Simulation summary

Mo<sub>5</sub>Sc(100) in C2/m, 19.1 Å thick film by r2SCAN => E<sub>vac</sub> − E<sub>F</sub> 3.93 eV
SnPtSe4 in C2/m, sheet, 1 layer by r2SCAN+rVV10 => VBM depth below vacuum 5.77 eV
InAgSr<sub>6</sub> in C2/m, neutral native In interstitial (In<sub>i</sub>), calculated in a cell of 32 atoms by vdW-DF3-opt1 => density of electronic states g(E) within roughly 0.4 eV on either side of the Fermi level 0.970 states/eV per atom
AgRb<sub>2</sub>Cl<sub>7</sub>(010) in C2/m, 10.3 Å thick film by r2SCAN => surface energy γ 0.15 J/m^2
Sn2GeSi3C2 in Pmm2 by TM => density of electronic states g(E) within roughly 0.4 eV on either side of the Fermi level 0.278 states/eV per atom
Sc<sub>3</sub>GeN(100) in P4/mbm, 12.2 Å thick film by optB88-vdW => E<sub>vac</sub> − E<sub>F</sub> 2.80 eV
Ra2ScCuO4 in P4/mmm, Ti substituting for Sc, 1 in 4 by r2SCAN => substitution energy 1.90 eV
CuAg<sub>4</sub>Mg<sub>5</sub> in P4/mmm by SG4 (remark: doubtful: it includes the strain energy of another functional's geometry) => E<sub>f</sub> -0.19 eV per atom
hcp gold in P6<sub>3</sub>/mmc, Zn at a substitutional site (Zn<sub>Au</sub>), 1 of 36 replaced by WC => density of electronic states g(E) within roughly 0.4 eV on either side of the Fermi level 0.308 states/eV per atom
NiPt<sub>3</sub> in P-6m2, neutral antisite Ni on the Pt sublattice (Ni<sub>Pt</sub>) (next to 12 Pt), 36-atom supercell, Pt-rich conditions by HSE06 (remark: doubtful: it includes the strain energy of another functional's geometry) => ΔE<sub>f</sub> 0.28 eV
Cd<sub>4</sub>Ni<sub>3</sub> in I4/mmm by PET-OMat-S (machine-learned potential) => Hill shear modulus 25.22 GPa, VRH-averaged elastic modulus E 69.28 GPa, maximum zone-centre phonon frequency ω<sub>max</sub> of the modelled cell 198.9 cm^-1, Voigt-Reuss-Hill Poisson ratio ν<sub>VRH</sub> 0.374, longitudinal wave velocity of the polycrystalline aggregate 3.688 km s⁻¹, polycrystalline transverse sound velocity 1.656 km s⁻¹
Zn<sub>4</sub>PtMg<sub>5</sub> in P4/mmm, neutral antisite Pt on the Zn sublattice (Pt<sub>Zn</sub>) (8-fold site), supercell size: 40 atoms, reference: pure elements by PET-OMat-S (machine-learned potential) (remark: doubtful: it relaxed to a cell whose proportions differ from the given one's by over 8%) => ΔE<sub>f</sub> -1.79 eV
Cd2ZnSeSTe in Cm, monoclinic by PBEsol => density 5.432 g/cm3, average distance from each atom to its closest neighbor 2.536 Å, unit-cell parameter a 22.22 Å, lattice constant b 4.218 Å, cell length c 7.303 Å, conventional unit-cell parameter β 109.1 °
PdTi<sub>5</sub>(110) in P4/mmm, 4.1 Å thick film by MS1 => E<sub>vac</sub> − E<sub>F</sub> 3.91 eV
La<sub>6</sub>CO<sub>5</sub> in C2/m, neutral O vacancy (V<sub>O</sub>) (site 3 of 3), supercell size: 36 atoms, reference: pure elements by HSE06 (remark: doubtful: it includes the strain energy of another functional's geometry) => ΔE<sub>f</sub> 6.35 eV
BiSrF<sub>5</sub> in C2/c by SevenNet-l3i5 (machine-learned potential) => V/N 15.1 A^3/atom
NiCo<sub>2</sub>Fe<sub>5</sub> in I4/mmm, neutral Ni vacancy (V<sub>Ni</sub>), calculated in a cell of 32 atoms by PBEsol => density of electronic states g(E) within roughly 0.4 eV on either side of the Fermi level 0.812 states/eV per atom, DOS spin polarization near E<sub>F</sub> -45.88 %, total spin magnetic moment of the cell 68.45 μ_B, maximum local spin moment 2.759 μ_B
Cu<sub>2</sub>SiS<sub>3</sub> in Cmc2<sub>1</sub> by HSE06 => V/N 17.8 A^3/atom
AuVTi<sub>2</sub> in P4<sub>2</sub>/mmc, Zr incorporated on the Ti sublattice (Zr<sub>Ti</sub>), 1 of 16 replaced by r2SCAN+rVV10 (remark: doubtful: it includes the strain energy of another functional's geometry) => substitution energy 0.45 eV
TlPbBr3 in Cmcm, S substituting for Br (2-fold site), 1 in 18 by PBEsol => computed largest energy gap near the Fermi level 1.679 eV, computed energy of the lowest unoccupied state relative to the highest occupied state 0.199 eV
CdZn4Te5 in I-4, (100) surface, 14.6 Å film by HSE06 => electron affinity 3.78 eV
Zr2PtNi2 in P4/mbm by HSE06 (remark: doubtful: it includes the strain energy of another functional's geometry) => E<sub>f</sub> -0.76 eV per atom
RuKO<sub>3</sub> in P2<sub>1</sub>/c by r2SCAN => net magnetic moment μ 0.20 Bohr magnetons per atom
TaHf<sub>2</sub>Si<sub>2</sub>, (100) film, film thickness ~14 Å, plane indexed on the ordered lattice, Nb replacing the outermost Hf atoms by rev-vdW-DF2 => E<sub>vac</sub> − E<sub>F</sub> 4.54 eV